Calculated properties

Q: What does r²SCAN give for Na₂LiCa₆N₃Te₃ (C2/m)?
A: The formation energy from the elements is -1.21 eV atom⁻¹.

Q: What does HSE06 give for the SrPb₄Se₅(0 1 0) surface (Immm) (9.2 Å thick film)?
A: The ionization energy is 4.81 eV.

Task: estimate the PBEsol+U result for a Sb_Al center in Mn₂CoAl (F-43m) (25% Sb doping) (remark: doubtful: the cell isn't fully relaxed).
Answer: calculated highest occupied to lowest unoccupied eigenvalue gap 0.000 eV

Q: What does PBEsol+DMFT give for Pt2Ni5Al7 (P2/m)?
A: The maximum long-time d-shell magnetic moment in the paramagnetic phase is 0.044 μ_B, the largest instantaneous d-shell magnetic moment is 0.931 μ_B and the ratio of the quasiparticle effective mass to the band mass is 1.117.

Task: estimate the r2SCAN+SOC result for Zr5Ge3N (P63/mcm).
Answer: formation energy from the elements -1.19 eV atom⁻¹

Task: estimate the HSE06 result for MgCdZnTe₃ (Imm2).
Answer: cell volume per atom 32.6 A^3/atom

Task: estimate the PBEsol result for the In₃SbS₆(0 1 0) surface (P2₁/m) (3.8 Å thick film).
Answer: surface energy per unit area 0.29 J/m^2

Task: estimate the HISS result for the BaMgO₂(1 0 0) surface (P4/nmm) (9.8 Å thick film) (remark: doubtful: it includes the strain energy of another functional's geometry).
Answer: surface energy per unit area 1.01 J/m^2

Task: estimate the r2SCAN+SOC result for VZnCd₂Ga₃ (C2/m).
Answer: cell volume per atom 17.7 A^3/atom

Task: estimate the HSE06 result for the (110) surface of Lu5Ir2 (C2/c) (11.6 Å film) (remark: doubtful: it includes the strain energy of another functional's geometry).
Answer: surface energy per unit area 1.30 J/m^2

Task: estimate the r²SCAN result for a Ga_Ge center in YAlGeO₅ (Pbam) (substitution level 1/4).
Answer: total spin magnetic moment of the cell 1 μ_B and highest spin moment of any atom 0.199 μ_B

Task: estimate the PBEsol result for the CoAg₃Cu₂(11-20) surface (P3m1) (5.4 Å thick film) (remark: doubtful).
Answer: spin polarisation of the electronic states near the Fermi level -36.65 %

Q: What does HISS give for rock-salt uranium nitride?
A: The calculated VBM–CBM gap is 0.00 eV.
Experiment gives UN (Fm-3m) a band gap of 0 eV (a metal, no gap).

Task: estimate the vdW-DF2 result for In₂GeSTe₂ (I4mm).
Answer: D(E) averaged from about 0.2 eV below to about 0.2 eV above E_F 0.457 states/eV per atom

Task: estimate the rVV10 result for V₂MnBr₆ (C2/m) (remark: not the ground state).
Answer: magnetic moment 1.22 μ_B/atom

Q: What does HISS give for a Ti_Hf center in ordered Hf₀.₂₅Zr₀.₇₅S₀.₂₅Te₁.₇₅ (P3m1) (substitution level 1/4)?
A: The D(E) averaged from about 0.4 eV below to about 0.4 eV above E_F is 0.110 states/eV per atom.